Calculated properties

compound & symmetry & case & functional & result \\
\hline
ScAlN2 & P-4m2 & -1% biaxial strain in the (110) plane & r2SCAN meta-GGA & εzz (z normal to the (110) plane) 1.310 % \\
ordered MnCo2Al1.5In1.5 & I4/mmm & - & MACE-MPA-0 (machine-learned potential) & V/N 14 Å3/atom \\